Compound & Symmetry & System & Theory & Strain component in the direction normal to (0001) [%] \\
\hline
InGaMgO4 & R3m & +0.8% biaxial strain in the (0001) plane & r2SCAN meta-GGA & -0.725 \\
Hf2SnS5Te & P3m1 & +1.5% biaxial strain in the (0001) plane & r²SCAN+D3(BJ) & -0.794 \\
Al$_{2}$In$_{3}$N$_{2}$P$_{3}$ & #160 & -3% biaxial strain parallel to (0001) & r2SCAN meta-GGA & 1.709 \\
ZnSnSSe & P63mc & -0.5% biaxial strain in the (0001) plane & r²SCAN+rVV10 & 0.470 \\
2H-tantalum(IV) sulfide & #194 & +1% biaxial strain parallel to (0001) & r²SCAN+D3(BJ) & -0.265 \\
MgCu5S5Se & P3m1 & +0.75% biaxial strain in the (0001) plane & r2SCAN meta-GGA & -0.740 \\
Al$_{4}$In$_{2}$P$_{3}$Sb$_{3}$ & #156 & -3% biaxial strain parallel to (0001) & r2SCAN meta-GGA & 1.562 \\
AlNdSi$_{2}$ & #164 & +0.8% biaxial strain parallel to (0001) & GGA-PBEsol & -0.624 \\
titanium(II) oxide & #189 & -0.75% biaxial strain parallel to (0001) & r2SCAN meta-GGA & 0.483 \\
15R-ZnS & R3m & +3% biaxial strain in the (0001) plane & r2SCAN meta-GGA & -1.771 \\
HfSn$_{3}$S$_{3}$Se$_{5}$ & #156 & +2% biaxial strain parallel to (0001) & r²SCAN+rVV10 & -1.581 \\
InGeTe$_{3}$ & #148 & -3% biaxial strain parallel to (0001) & HSE06+D3 & 1.611 \\
Hf3Si3N8 & R3 & +3% biaxial strain in the (0001) plane & GGA-PBEsol & -1.450 \\
BiCo$_{2}$MgO$_{6}$ & #146 & -3% biaxial strain parallel to (0001) & r2SCAN meta-GGA & 3.512 \\
VCrRbCl$_{6}$ & #163 & +1.5% biaxial strain parallel to (0001) & HSE06 hybrid DFT & -1.617 \\
Sr3Cu2Zn2As4 & P-3m1 & -1.2% biaxial strain in the (0001) plane & r2SCAN meta-GGA & 0.734 \\
CoFe$_{2}$ & #164 & +2.4% biaxial strain parallel to (0001) & GGA-PBEsol & -1.349 \\
Zr3S2Se2Te2 & P-3m1 & -2% biaxial strain in the (0001) plane & r²SCAN+D3(BJ) & 1.035 \\
ilmenite-type manganese metagermanate & #148 & -1% biaxial strain parallel to (0001) & r2SCAN meta-GGA & 0.834 \\
LaBa$_{2}$SbO$_{6}$ & #148 & -1.5% biaxial strain parallel to (0001) & GGA-PBEsol & 1.765 \\
Ag$_{3}$Pt$_{4}$Ir & #156 & +1% biaxial strain parallel to (0001) & GGA-PBEsol & -0.936 \\